First-principles data

Within GW (G0W0@r2SCAN), BePO3F [R3, No. 146] (start: r²SCAN) is found to have a calculated E_g of 10.66 eV.